Calculated properties

compound  space group  case  method  net magnetization [Bohr magnetons per atom]
Ni₄Zn(110) surface  I4/m, tetragonal  11.8 Å film  optPBE-vdW  0.29